Calculated properties

Crystal	Symmetry	Case	Method	Remark	DOS within ~0.4 eV of EF [states/eV per atom]
hexagonal Zr₄C₃Si	P6₃/mmc	Hᵢ⁰, 64-atom simulation cell	HSE06	doubtful	0.175